First-principles data

Task: estimate the r2SCAN + dilute-defect thermodynamics result for intermetallic Al2Sc (Fd-3m, #227) (off-stoichiometric, +0.2 at.% Al) (remark: this method missed its lab check on diffusion in compounds).
Answer: effective activation energy for Al vacancy-mediated diffusion at 300 °C (formation + migration) 2.76 eV, effective activation energy for Sc vacancy-mediated diffusion at 300 °C (formation + migration) 1.88 eV, apparent diffusion activation energy at 300 °C, Al antisite–vacancy complex mechanism, formation plus migration 2.28 eV, apparent diffusion activation energy at 300 °C, Sc antisite–vacancy complex mechanism, formation plus migration 5.98 eV and Q_eff for diffusion via divacancies at 300 °C, E_f + Em 3.70 eV

Q: What does r2SCAN+rVV10 give for a shorted MIM capacitor with a wurtzite AlN(0001) dielectric and Pt(111) electrodes (10-cation-layer film, fcc Pt electrodes strained to the film's lattice, monodomain, sharp interfaces) (remark: not checked against measurements)?
A: The bulk ⟨Δz⟩ (mean out-of-plane polar cation–anion offset) is 0.59 Å.

Task: estimate the ωB97M-V//ωB97X-D3(BJ) result for the gas-phase dissociation GaCl(NMe2)⁺ → GaCl + NMe2⁺ (remark: not checked against measurements; a ground state's spin is unsure; the ion is taken intact, though it has a lower isomer).
Answer: dissociation energy at 0 K 2.34 eV

Q: What does LAK on r2SCAN geometries give for a Ga atom (bonded to 4 O; 3.65 Å from the defect) at an O vacancy (charge +2; the missing O was bonded to 2 In and 1 Zn; nearest metals Zn at 2.0 Å, In at 2.1 Å, In at 2.3 Å, Zn at 2.7 Å and Zn at 3.1 Å) in InGaZnO4 with an amorphous structure (remark: such values missed their lab check; a learned potential made the glass)?
A: The ⁷¹Ga C_Q is -17.0 MHz.

Task: estimate the transition-state theory on HSE06-D3(BJ)//r2SCAN+rVV10 result for the etch step (*Si)2Si(OH)2 + H2O(g) → (*Si)Si(OH)3 + *SiH (H2O breaking the Si-Si back bond; once the site has reacted with 1 H2O) on H-terminated Si(100)-(2×1), one H per dimer atom (simulation cell with a 1.18 nm² cross-section parallel to the surface) (remark: r2SCAN+rVV10 missed its lab check on barriers).
Answer: log10 r (r in s⁻¹ per free site) from the gas phase at 1 Torr, 25 °C -13.6, log10 r (r in s⁻¹ per free site) from the gas phase at 1 Torr, 250 °C -7.1, log10 r (r in s⁻¹ per free site) from the gas phase at 1 Torr, 600 °C -3.6, log10 of the unimolecular rate constant in s⁻¹ at 25 °C, adsorbed state to transition state -10.0, log10 of the unimolecular rate constant in s⁻¹ at 250 °C, adsorbed state to transition state -0.7 and log10 of the unimolecular rate constant in s⁻¹ at 600 °C, adsorbed state to transition state 4.2

Q: What does ωB97M-V//ωB97X-D3(BJ) give for the gas-phase dissociation AlH(SiMe3)⁻ → AlH + SiMe3⁻ (remark: not checked against measurements)?
A: The dissociation energy at 0 K is 1.75 eV.

Q: What does HSE06 give for a substitutional As impurity at the O site in periclase (MgO) (μi = μi(pure element) for every species) (remark: an unsure finite-size correction; not checked against measurements)?
A: The formation energy at the VBM for charge state +5 is 3.14 eV.

Q: What does r2SCAN molecular dynamics give for a primary knock-on aluminum atom in Al2O3 (aluminum oxide) (corundum-type, 190-atom simulation cell at 0 K, primary knock-on atom bonded to 6 O, launched towards one of them ~3° off the bond, 3° off the vector to a bonded neighbour, 115° from [0001], aimed 0.1 Å off the centre of the O atom 1.9 Å ahead) (remark: this method missed its lab check in oxides)?
A: The Ed (any lasting lattice damage) is 37.4 eV and the minimum recoil energy to create a vacancy–interstitial pair of either the recoiling atom or another atom is 37.4 eV.

Q: What does PBEsol on r2SCAN+rVV10 geometries give for the Al_Hf point defect in Pca21-HfO2, located at the 90° domain wall (head-to-tail configuration, wall plane (011)) (b–c exchange twin via (a,c,b), q = -1, defect at x = 0.5, y = 0.5, z = 0 in the non-polar parent cell, areal defect density on the wall 1/(74 Å²)) (remark: not checked against measurements; the two domains differ here, though by symmetry they shouldn't; the periodic cell distorts the wall's potential step; uncorrected for its images' field, which can attract the wall)?
A: The absolute domain-to-domain energy difference of the defect is 0.030 eV.

Q: What does HSE06 give for interstitial Ir in monoclinic HfO2 (P21/c) (net spin 1 μB at charge 0 and 0 μB at charge -1, in a metastable form at charge -1) (remark: one charge is never the lowest (negative U); the host also self-traps holes; from an extrapolated curve; such barriers missed their lab check, and real ones can be far lower)?
A: The hole capture barrier Eb (classical, CCD, initial charge state q = -1) is 2.38 eV.

Q: What does rev-vdW-DF2 give for the step SiH4* + Cl* → SiH3* + HCl* on the Si-terminated (112) facet of the tetragonal phase of WSi2 (remark: this method missed its lab check)?
A: The activation energy relative to the separately adsorbed reactants is 1.49 eV.

Q: What does HSE06 give for an O vacancy with added 2 F near the interface of Si4O5N2 on Si(001) (within non-crystalline Si4O5N2, 0.3 Å from interface no. 1) (remark: one site in one model; not checked against measurements)?
A: The total detachment energy of 2 F to free atoms at unchanged charge state 0 is 9.79 eV, the binding energy (positive if bound) relative to 2 free F atoms (Fermi level at the VBM of Si) is 9.79 eV, the binding energy (positive if bound) relative to 2 free F atoms (Fermi level at mid-gap of Si) is 9.79 eV and the binding energy (positive if bound) relative to 2 free F atoms (Fermi level at the CBM of Si) is 9.79 eV.

Task: estimate the scalar-relativistic r2SCAN result for an isolated pair of neutral In and Cs atoms (lowest electronic state found, positive if the Cs end is positive).
Answer: net electric dipole at a pair distance of 0.8 Å -1.41 D, net electric dipole at a pair distance of 0.9 Å 0.40 D, net electric dipole at a pair distance of 1 Å 2.51 D, net electric dipole at a pair distance of 1.1 Å 3.92 D, net electric dipole at a pair distance of 1.2 Å 4.89 D and net electric dipole at a pair distance of 1.3 Å 5.58 D

Task: estimate the r2SCAN-D4/SMD//B3LYP-D4 with 12 explicit outer waters result for the solution-phase equilibrium [Ce(C2HO4)(H2O)7]²⁺ ⇌ [Ce(C2O4)(H2O)6]⁺ + H⁺ + H2O (solvent: water) (ligand, in any protonation state: oxalate) (remark: the same calculation in ωB97M-V/SMD missed its lab check; the method's mean absolute error on like measurements is 2.6 log units; Ce's f orbital was held fixed, which can move it by several kJ/mol).
Answer: pKa value at 25 °C 0.0

Task: estimate the r2SCAN result for an O atom (bonded to 1 In and 3 Zn; 2.55 Å from the defect) at an O vacancy holding two H (charge +2; as one H on metal and a hydroxyl; the missing O was bonded to 2 In and 2 Zn; nearest metals Zn at 1.9 Å, In at 2.0 Å, In at 2.3 Å, Zn at 3.0 Å and Zn at 3.5 Å) in non-crystalline In-Zn oxide of metal composition In:Zn = 1:2 (remark: such values missed their lab check; a learned potential made the glass; the sign means little, as η is near 1).
Answer: electric quadrupole coupling constant C_Q of the O-17 nucleus -2.18 MHz and electric-field-gradient (EFG) asymmetry η 0.92

Task: estimate the PBEsol + Landauer transport result for aluminum incorporated on the ruthenium sublattice at the Σ5 (310) symmetric tilt grain boundary about [001] in CsCl-type RuAl (1.18 solutes per nm² of boundary) (remark: the same calculation in r2SCAN missed its lab check on pure metals' clean boundaries; may not be converged).
Answer: solute-induced increase in specific grain boundary resistance -0.11 fΩ m², areal resistance 2.14 fΩ m², ⟨R⟩, average electron reflection probability 73.7 % and conductance per area from the Landauer formula 0.3449 ×10¹⁵ S/m²

Task: estimate the r2SCAN+rVV10 on rev-vdW-DF2 geometries result for an ordered monolayer of the phosphonic acid C6H7O3P (R-PO(OH)2 → RPO3H* + ½ H2, R = phenyl) on (110) face of bare molybdenum (molecular coverage 4.09 nm⁻², 2 per periodic cell) (remark: not checked against measurements).
Answer: ΔE_rxn per molecule (vs uncoated surface + gas, negative if favourable) -3.29 eV and bare-surface work function Φ0 4.77 eV

Q: What does r2SCAN ΔSCF on r2SCAN+rVV10 geometries give for a surface Ti atom (bonded to 7 Si, and to Cl and Al of the adsorbate; 0.1 Å above the adsorbate-free surface's top heavy atom) beside reacted AlCl3 (inserted into a surface bond) on clean C54-TiSi2(001) (surface coverage 0.64 nm⁻²) (remark: its lab check passed, but had no case like this; the thin slab distorts; the surface is metastable, as it has a lower form; its calibration, in a metal, may not carry over; other products may be lower)?
A: The Ti 2p3/2 core-electron binding energy (CEBE) from EF on a scale anchored to one measured line is 453.98 eV.

Q: What does RPBE//r2SCAN+rVV10 give for the reaction MoCp2H2 → MoH2(C5H5)* + C5H5* (MoCp2H2 = bis(cyclopentadienyl)dihydridomolybdenum) on bare Pt(111) (1.07 nm² cell) (remark: r2SCAN+rVV10 missed its lab check on barriers; a higher saddle may lie on the way; its electronic state is in doubt; the adsorbed molecule has a nearly broken bond; the path was followed in a higher electronic state)?
A: The transition-state energy relative to the adsorbed state is 0.31 eV.

Q: What does HSE06 ΔSCF on r2SCAN geometries give for a Ga–S defect pair (Ga_Si–S_O) in α-quartz O2Si (P3221, #154) (charge -1, atom: O with 1 Si at 1.58 Å and 1 Ga at 1.82 Å, 1.8 Å from the defect) (remark: such values missed their lab check)?
A: The O 1s core-level shift relative to the perfect crystal is -2.45 eV.

Task: estimate the r2SCAN ΔSCF on r2SCAN+rVV10 geometries result for a Zn atom (in C2H5Zn; bonded to C, and to 2 N of the surface) of the adsorbed product of the step N-H* + ZnEt2 → N-ZnEt* + C2H6 on (0001) surface of β-Si3N4 with NH2 and NH coverages of 6.0 and 6.0 nm⁻² (surface coverage 0.67 nm⁻²) (remark: its lab check passed, but had no case like this; its calibration, in a metal, may not carry over; the product may have lower forms).
Answer: binding energy Eb of the zinc 2p3/2 level with respect to the vacuum level of the surface without adsorbates (calibrated to one measured line) 1025.36 eV

Q: What does PBEsol on r2SCAN geometries give for Mo on W's site in amorphous W2C (mean over sites) (remark: not checked against measurements; a learned potential made the glass; sites were chosen for an easy hop of the host's atom)?
A: The binding energy of the solute–V_W pair at neighbouring sites (positive = bound) is 0.00 eV, the barrier to jump into a neighbouring W vacancy is 0.72 eV and the activation energy of the vacancy hop relative to that of W itself (difference in barriers minus vacancy binding) is -0.06 eV.

Q: What does r2SCAN + Boltzmann transport with a constant mean free path give for AuCu3-type Pt3Y (crystal structure from r2SCAN) (remark: this method missed its lab check)?
A: The Hall carrier density at 295 K from the absolute value of the average Hall coefficient is 2.05 ×10²² cm⁻³ and the Hall mobility at 295 K normalized to a 1 nm mean free path is 2.81 cm²/Vs.

Task: estimate the optB88-vdW//rev-vdW-DF2 result for the reaction Ti(CH3CH(CH3)O)2* → Ti(CH3CH(CH3)O)* + CH3CH(CH3)O* on Al-terminated γ-TiAl(110) (remark: the same calculation in rev-vdW-DF2 missed its lab check).
Answer: Ea from the adsorbed reactant 1.29 eV